Simulation summary

Compound, Space group, Case, Theory, Remark, Result
hexagonal SrIrZn2, "P63/mmc, no. 194", "(10-10) face, 7.4 Å film", MGGAC, doubtful, D(E) averaged from about 0.2 eV below to about 0.2 eV above EF 0.345 states/eV per atom
tetragonal Tl2SeCl2Br4, "I4/m, no. 87", -, PBEsol, -, E_f -0.65 eV per atom
SrTaNO2, I4cm, "neutral N vacancy, 40-atom cell", rVV10, "doubtful: the moment doesn't fit the electron count, so bands are partly filled on this k-mesh", net spin magnetisation per cell 0.778 μ_B; largest local spin magnetic moment μ_spin 0.026 μ_B
cubic YPo, "Fm-3m, no. 225", "(001) face, 15.6 Å film", PBEsol, -, surface formation energy 0.21 J/m2
AuAg2In, I-4m2, "(100) surface, 6.3 Å film", MS1, -, D(E) averaged from about 0.2 eV below to about 0.2 eV above EF 0.320 states/eV per atom
tetragonal MnSn4TeSe4, "I4/m, no. 87", -, r2SCAN, -, harmonic mean of the directional hole effective masses 0.296 m0; largest local spin magnetic moment μ_spin 4.432 μ_B; formation energy referenced to the I4 phases of MnSn4Te5 and MnSn4Se5 9.926 meV per atom
monoclinic Y5W2S12, "C2/m, no. 12", -, PET-OMat-S (machine-learned potential), -, modulus of rigidity (Hill average) 27.73 GPa; E_Hill 74.27 GPa; highest phonon frequency at q = 0 for the cell used in the calculation 456.8 1/cm; ν_VRH 0.339; longitudinal sound speed in the polycrystalline material 4.994 km/s; vt (polycrystal) 2.463 km/s
tetragonal TaRu2In, "P4/mmm, no. 123", "point defect Tl_In, 1 in 8", MS1, doubtful: it includes the strain energy of another functional's geometry, ΔE_sub 1.23 eV
monoclinic ordered W0.6Mo0.4S1.4Se0.6, "Cm, no. 8", "point defect N_S (site 5 of 7), 1 in 14", LDA, doubtful: it includes the strain energy of another functional's geometry, ΔE_sub 1.14 eV
rhombohedral lanthanum cobalt manganite (La2CoMnO6), "R-3, no. 148", "(11-20) face, 5.5 Å film", r2SCAN, -, net spin moment 0.60 μB/atom
hexagonal TaRuCo, "P63/mmc, no. 194", "(10-10) face, 10.9 Å film", r2SCAN, -, surface formation energy 2.59 J/m2
tetragonal ordered Mg0.5Zn0.25Cd0.25Te, "I-4, no. 82", -, r2SCAN+D3(BJ), doubtful: it includes the strain energy of another functional's geometry, formation energy referenced to the I-42d phases of MgZnTe2 and MgCdTe2 2.024 meV per atom
diamond cubic silicon, -, "point defect Co_Si, 1 in 32", EV93, -, net spin magnetisation per cell 0.998 μ_B; largest local spin magnetic moment μ_spin 0.684 μ_B
tetragonal Ni2MnFe, "P4/mmm, no. 123", -, LDA, -, net spin moment 1.05 μB/atom
hexagonal CaMg3, "P63/mmc, no. 194", -, r2SCAN, -, D(E) averaged from about 0.2 eV below to about 0.2 eV above EF 0.563 states/eV per atom
half-Heusler ScNiBi, F-43m, "(110) surface, 8.7 Å film", r2SCAN, -, ionization potential 3.79 eV
SrPd2GaSi, P4/nmm, "(100) surface, 4.3 Å film", HSE06, -, work function Φ 3.35 eV
tetragonal V3Cu2, "I4/mmm, no. 139", -, HISS, -, D(E) averaged from about 0.4 eV below to about 0.4 eV above EF 0.479 states/eV per atom
Mn2B, I4/mcm, "O substituting for B, 25% O", r2SCAN, -, D(E) averaged from about 0.4 eV below to about 0.4 eV above EF 0.943 states/eV per atom
antifluorite rubidium oxide, -, "(110) face, 14.2 Å film", LDA, -, calculated Eg^dir 1.361 eV
rhombohedral K3ScCl6, "R-3, no. 148", "point defect Ti_Sc, 1 in 4", r2SCAN+rVV10, -, net spin magnetisation per cell 1 μ_B; largest local spin magnetic moment μ_spin 0.871 μ_B
trigonal Ni5AuCu2In4, "P3m1, no. 156", "point defect Co_Cu (next to 3 Au, 5 In and 6 Ni), 1 in 6", r2SCAN+rVV10, -, ΔE_sub 0.27 eV
monoclinic SrAgAuSnS4, "C2, no. 5", -, r2SCAN0, -, calculated bandgap energy 2.35 eV
monoclinic ordered CdSnAs0.5Sb1.5, "C2, no. 5", "point defect Cd_As (q = 0), 32-atom cell, from the pure elements", r2SCAN, -, formation energy E_f 1.36 eV
orthorhombic aluminum arsenate (AlAsO4), "Cmmm, no. 65", "(100) face, 12.0 Å film", vdW-DF3-opt1, -, surface formation energy 2.28 J/m2
trigonal Mg2VI6, "P-31m, no. 162", -, PET-OMat-S+D3(BJ) (machine-learned potential), without LO-TO splitting, ω_max(Γ) 250 1/cm
rhombohedral LaAuGa2, "R-3m, no. 166", "point defect In_Ga, 1 in 16", r2SCAN+SOC, -, D(E) averaged from about 0.4 eV below to about 0.4 eV above EF 0.433 states/eV per atom
hexagonal Co2AsTe2, "P63/mmc, no. 194", -, r2SCAN+rVV10, -, mean atomic volume 19.0 Å^3/atom
Y4BiAs2Se, P2/m, "Lu substituting for Y (next to 3 As, 2 Bi and 1 Se), 1 in 16", HSE06, -, D(E) averaged from about 0.4 eV below to about 0.4 eV above EF 0.235 states/eV per atom
orthorhombic HfCrAl4, "Pmma, no. 51", "point defect N_i (q = 0), 24-atom cell", r2SCAN-L, -, D(E) averaged from about 0.4 eV below to about 0.4 eV above EF 0.453 states/eV per atom; spin polarisation in the vicinity of the Fermi level -12.57 %; net spin magnetisation per cell 4.934 μ_B; largest local spin magnetic moment μ_spin 1.379 μ_B
monoclinic ordered Sn0.375Ge0.625Se0.25Te0.75, "Cm, no. 8", "point defect I_Te (site 1 of 6), 1 in 18", PET-OMat-S (machine-learned potential), -, ΔE_sub 0.14 eV
tetragonal BeZnSe2, "P-4m2, no. 115", "point defect Cl_Se, 1 in 16", SOGGA, doubtful: it includes the strain energy of another functional's geometry, ΔE_sub 1.77 eV